Q: What does r²SCAN give for CuAu2RhO4 (C2/m)?
A: The total magnetic moment per atom is 0.00 Bohr magnetons per atom.

Q: What does r²SCAN give for the potassium gold hydride K₃AuH₅ (I4/mcm, no. 140)?
A: The total magnetic moment per atom is 0.00 Bohr magnetons per atom.

Q: What does r²SCAN give for the titanium rhodium antimonide Ti₅RhSb₃ (P6₃/mcm, no. 193)?
A: The total magnetic moment per atom is 0.00 Bohr magnetons per atom.

Task: estimate the r2SCAN+U result for FeSbF₆ (R3̄, no. 148).
Answer: total magnetic moment per atom 0.00 Bohr magnetons per atom

Q: What does GGA-PBE give for CaAuSi (Imm2)?
A: The total magnetic moment per atom is 0.00 Bohr magnetons per atom.

Task: estimate the r2SCAN+U+rVV10 result for RbCoI4 (P-1).
Answer: total magnetic moment per atom 0.00 Bohr magnetons per atom

Q: What does r²SCAN give for Cr2Ir3 (P-3m1)?
A: The total magnetic moment per atom is 0.00 Bohr magnetons per atom.

Q: What does r2SCAN+rVV10 give for BaPb(CO₃)₂ (Pm, no. 6)?
A: The total magnetic moment per atom is 0.00 Bohr magnetons per atom.

Q: What does GGA-PBE give for ScCuSn intermetallic (P6₃mc, no. 186)?
A: The total magnetic moment per atom is 0.00 Bohr magnetons per atom.

Q: What does GGA-PBE give for CsTlPo (P-43m)?
A: The total magnetic moment per atom is 0.00 Bohr magnetons per atom.

Task: estimate the optB86b-vdW result for FeOCl-type zirconium nitride bromide.
Answer: total magnetic moment per atom 0.00 Bohr magnetons per atom

Task: estimate the HSE06 result for the cesium lithium cadmium sulfide CsLiCd₂S₃ (Pmm2, no. 25).
Answer: total magnetic moment per atom 0.00 Bohr magnetons per atom

Q: What does r2SCAN+U give for Cr2VO7 (P63) (remark: the magnetic order is undecided)?
A: The total magnetic moment per atom is 0.00 Bohr magnetons per atom.

Q: What does GGA-PBE give for the magnesium zinc antimonide MgZnSb (Pnma, no. 62)?
A: The total magnetic moment per atom is 0.00 Bohr magnetons per atom.

Q: What does GGA-PBE give for KPtTe2 (C2/m)?
A: The total magnetic moment per atom is 0.00 Bohr magnetons per atom.

Q: What does r²SCAN give for ThCl4 (I41/a)?
A: The total magnetic moment per atom is 0.00 Bohr magnetons per atom.

Task: estimate the r2SCAN+rVV10 result for the rubidium sodium titanium oxide RbNaTiO₃ (C2/c, no. 15).
Answer: total magnetic moment per atom 0.00 Bohr magnetons per atom

Task: estimate the r²SCAN result for the silver platinum fluoride AgPtF₆ (C2/c, no. 15).
Answer: total magnetic moment per atom 0.00 Bohr magnetons per atom

Task: estimate the GGA-PBE result for the lithium lanthanum silver antimonide LiLaAg₂Sb₂ (P3̄m1, no. 164).
Answer: total magnetic moment per atom 0.00 Bohr magnetons per atom

Task: estimate the r²SCAN result for Tl₂MnSiSe₄ (I4̄2m, no. 121).
Answer: total magnetic moment per atom 0.00 Bohr magnetons per atom

Task: estimate the LDA result for HgPd(CN)₂ (I4/mmm, no. 139).
Answer: total magnetic moment per atom 0.00 Bohr magnetons per atom

Q: What does GGA-PBE give for the silver barium yttrium selenide AgBaYSe₃ (Cmcm, no. 63)?
A: The total magnetic moment per atom is 0.00 Bohr magnetons per atom.

Q: What does HSE06 give for the barium zinc fluoride Ba₂ZnF₆ (I4/mmm, no. 139)?
A: The total magnetic moment per atom is 0.00 Bohr magnetons per atom.

Q: What does r2SCAN+U give for NaMnP₂O₇ (P1, no. 1)?
A: The total magnetic moment per atom is 0.00 Bohr magnetons per atom.